Formula & Space group & System & Functional & Remark & Result \\
\hline
oxidation of the Si–Ge bond in SiGe (modeled by the cluster Si(OH)$_{3}$-GeH$_{3}$) by H$_{2}$O$_{2}$ combined with NH$_{3}$ in aqueous solution & - & nonconcerted oxidation, 3 additional explicit H₂O, 1 M preformed etchant complex & ωB97M-V/C-PCM//B3LYP-D4 & this method missed its lab check; ωB97M-V's barriers for Ge and SiGe are far above those from measured etch rates & effective activation Gibbs energy at 25 °C (maximum rise above the lowest preceding minimum, reactants included) 57.6 kJ/mol; log₁₀(k$_{TST}$/s⁻¹) per bond (25 °C, [preassociated etchant] = 1 M) 2.7 \\
OH-covered a-Ta$_{2}$O$_{5}$ with 4.7 OH nm⁻² & - & reaction O-H* + O-AlEt2* → (O)2AlEt* + C2H6 (later ligand exchange; following O-H* + AlEt3 → O-AlEt2* + C2H6; the grafted Al is bonded to one O and one OH of the surface), 1.27 nm² surface cell & RPBE//r2SCAN+rVV10 & r2SCAN+rVV10 missed its lab check on barriers; one patch of a glass that a learned potential made & activation energy 1.00 eV; reverse activation barrier measured from the adsorbed final state 1.73 eV \\
ditantalum nitride & P$\bar{3}$1m & interstitial Cl atom, another low-energy site, Cl coordinated by 6 Ta and 1 N, host N displaced off its lattice sites, 2.06 Å from the nearest ideal Ta site & DFT (r2SCAN) & - & shortest chlorine-tantalum distance 2.31 Å; shortest chlorine-nitrogen distance 2.73 Å; distance from Cl to the nearest N vacancy 2.3 Å \\
SiH$_{2}$ClF + HF → SiH$_{2}$F$_{2}$ + HCl protolysis transition state in the gas phase & - & on the singlet potential energy surface & ωB97X-D3(BJ) & - & H···Cl separation in the nascent bond 1.78 Å; Mayer bond order (MBO) of the H–Cl bond being formed 0.27 \\
(101) face of α-cristobalite (SiO$_{2}$) bearing 4.9 single silanols (≡Si–OH) per square nanometre & - & reaction O-Ge(OEt)3* + NH3 → O-Ge(NH2)(OEt)2* + EtOH (co-reactant's ligand exchange; following O-H* + Ge(OEt)4 → O-Ge(OEt)3* + EtOH; the grafted Ge is bonded to one O of the surface), 1.63 nm² supercell & r2SCAN+rVV10 & this method missed its lab check on barriers; a higher saddle may lie on the way & activation energy from the adsorbed state 0.72 eV; saddle-point energy relative to the reactant asymptote -0.02 eV; E(TS) − E(adsorbed products) 0.34 eV; overall E$_{a}$ (max. rise from any state to a later state, incl. desorption) 1.27 eV \\
decomposition of SiHCl$_{3}$* to SiHCl$_{2}$* + Cl* over silicon-terminated C54 TiSi$_{2}$(111) with additional preadsorbed silicon (8.8 atoms/nm²) & - & surface cell area 1.36 nm² & r2SCAN+rVV10//rev-vdW-DF2 & the same calculation in rev-vdW-DF2 missed its lab check on clean surfaces' barriers & E$_{TS}$ − E$_{IS}$, with the adsorbed reactant as initial state 0.90 eV; E$_{TS}$ − E(separately adsorbed products) 1.47 eV; E$_{TS}$ − E(gas-phase reactant) 0.53 eV \\
zinc-blende cadmium sulphide & - & K atom occupying a Cd lattice site & DFT (r2SCAN) & - & nearest-neighbour K–S distance, charge state +1 2.86 Å; Δr(K) from the lattice site, q = +1 1.57 Å; nearest-neighbour K–S distance, charge state 0 2.87 Å; Δr(K) from the lattice site, q = 0 1.00 Å \\
palladium silicide & P$\bar{6}$2m & Bi diffusion by exchange with a vacancy, Pd-site substitutional–vacancy pair, vacancy also on the Pd site & optB86b-vdW on r2SCAN geometries & not checked against measurements; activation energies built on it missed their lab check & in-plane migration barrier, (001) plane 1.29 eV; E$_{m}$ (3D), upper bound 2.35 eV; E$_{saddle}$,max (solute hops) − E$_{min}$ (solute–vacancy pair) 1.17 eV \\
gaseous Fe(CO)3(SMe2) & - & name: tricarbonyl(dimethyl sulfide)iron & binary-encounter-Bethe (BEB) theory on G0W0 levels//ωB97X-D3(BJ) & not checked against measurements; a ground state's spin is unsure & total electron impact ionisation cross-section at 8 eV 0.204 Å²; total electron impact ionisation cross-section at 10 eV 0.889 Å²; total electron impact ionisation cross-section at 12 eV 1.69 Å²; total electron impact ionisation cross-section at 15 eV 3.15 Å²; total electron impact ionisation cross-section at 20 eV 7.70 Å²; total electron impact ionisation cross-section at 30 eV 14.9 Å² \\
aqueous oxidation of the Si-Si bond of SiH(OSiH3)2-SiH3 (a cluster model of silicon's native oxide) by H2SO5 & - & microsolvated by 3 additional waters, 1 M etchant with its components preassociated, oxidation in a single step & ωB97M-V/SMD//B3LYP-D4 & this method missed its lab check; the change with temperature is unreliable & effective activation Gibbs energy at 80 °C (maximum rise above the lowest preceding minimum, reactants included) 107.3 kJ/mol; log₁₀(k$_{TST}$/s⁻¹) per bond (80 °C, [preassociated etchant] = 1 M) -3.0; effective activation Gibbs energy at 130 °C (maximum rise above the lowest preceding minimum, reactants included) 117.1 kJ/mol; log₁₀(k$_{TST}$/s⁻¹) per bond (130 °C, [preassociated etchant] = 1 M) -2.3 \\
Au/Ti(0001) (single adatom, 3% biaxial compression) & - & - & transition-state theory on RPBE with PBEsol's prefactor & not checked against measurements; the program warned about an electronic state; the clean slab's structure differs between functionals; only a scale, as the barrier is under 3 kT & per-path rate constant for hopping in the lowest-barrier direction at 25 °C 1e+11 s⁻¹; per-path rate constant for hopping in the lowest-barrier direction at 100 °C 1.8e+11 s⁻¹; per-path rate constant for hopping in the lowest-barrier direction at 250 °C 3.2e+11 s⁻¹; per-path rate constant for hopping in the lowest-barrier direction at 400 °C 4.5e+11 s⁻¹ \\
MoP & P-6m2 & Cl trapped at a vacancy of Mo, Cl next to 2 Mo and 6 P, including the vacancy's formation, Cl taken from HCl with release of H2, removed Mo referred to the pure element & DFT (r2SCAN) & not checked against measurements & energy of solution ΔE$_{sol}$ (ZPE not included) 6.09 eV; zero-point-corrected energy of solution ΔE$_{sol}$ 6.10 eV \\
amorphous In-Ga oxide (In:Ga = 2:1) & - & Ga atom (bonded to 5 O at 1.89 to 2.07 Å), defect-free, quenched sample 8 & r2SCAN with semicore states & such values missed their lab check; a learned potential made the glass & C_Q (e²qQ/h) of ⁷¹Ga -11.8 MHz \\
non-crystalline In–Ga–Zn oxide with [In]:[Ga]:[Zn] = 1:2:1 & - & 36 Ga atoms, quenched, defect-free, sample ID 5 & LAK on r2SCAN geometries & such values missed their lab check; a learned potential made the glass & mean absolute ⁷¹Ga quadrupolar coupling constant C_Q over all sites 17.2 MHz; mean absolute ⁷¹Ga C_Q of the 27 GaO4 sites 17.8 MHz; mean absolute ⁷¹Ga C_Q of the 9 GaO5 sites 15.3 MHz \\
a-Ga-Zn-O (cation ratio Ga:Zn = 1:5) & - & Zn atom (neighbours O at 1.87, 1.90 and 2.17 Å; H at 1.62 Å; nearest metal Zn at 2.95 Å; 1.62 Å from the defect) at an O vacancy holding one H (charge +1; as H on metal; the missing O was bonded to 1 Ga and 2 Zn; nearest metals Zn at 1.7 Å, Zn at 1.8 Å, Ga at 2.9 Å, Zn at 3.0 Å and Zn at 3.5 Å) & HSE06 ΔSCF on r2SCAN geometries & not checked against measurements; a learned potential made the glass; without the cell's charged background, about 0.2 eV higher per unit of positive charge & Zn 2p binding energy relative to the average for zinc in the defect-free film -0.10 eV \\
restructured bare β-Si$_{3}$N$_{4}$(0001) surface & - & one impact of a neutral 25 eV Cl atom, incident along the normal, aimed at a point 0.1 Å from the highest Si atom, on a line that passes 0.10 Å from Si 0.6 Å below the top and 1.66 Å from N at the top, slab at 0 K, at the moment of the greatest force on the projectile & r2SCAN molecular dynamics & one trajectory, not a mean & force acting on the projectile 64.5 eV/Å; separation between the projectile and its nearest Si neighbour 1.41 Å; signed depth of the projectile from the uppermost host atom (positive downward) -0.75 Å; kinetic energy carried by the projectile 6.46 eV \\